Computed values

At the DFT-r2SCAN level, the (001) surface of tetragonal Fe3B [I-4] shows a surface energy of 2.67 J/m².
According to r2SCAN+U+rVV10, a (101)-oriented CuGeO<sub>3</sub> surface [#2] has a surface energy of 1.06 J/m².
At the DFT-r2SCAN level, the (111) surface of Mg2Pd [Fd-3m] shows a surface energy of 1.00 J/m².
At the DFT-r2SCAN level, the (011) surface of Sr6Nb2O11 [P1] shows a surface energy of 1.02 J/m².
At the r2SCAN+rVV10 level, the (11-20) surface of SrPd3Cu2 [P6/mmm] shows a surface energy of 1.65 J/m².
At the DFT-r2SCAN level, a (100)-oriented Co2Si-type Ni<sub>2</sub>Ge surface (no spin) shows a surface energy of 1.37 J/m².
At the DFT-r2SCAN level, a (031)-oriented SnTa surface [#71] shows a surface energy of 0.77 J/m².
According to DFT-r2SCAN, a (10-10)-oriented ZnMg<sub>2</sub>BN<sub>3</sub> surface [#194] has a surface energy of 1.09 J/m².
At the DFT-r2SCAN level, a (101)-oriented AlPtSc surface [#62] shows a surface energy of 1.55 J/m².
According to DFT-r2SCAN, a (118)-oriented Au<sub>3</sub>Zr<sub>5</sub> surface [#123] has a surface energy of 1.71 J/m².
At the r2SCAN+rVV10 level, a (010)-oriented SbAsSe<sub>3</sub> surface [#14] shows a surface energy of 0.19 J/m².
According to DFT-r2SCAN, a (10-12)-oriented W<sub>8</sub>Sn<sub>5</sub>O<sub>22</sub> surface [#176] has a surface energy of 0.68 J/m².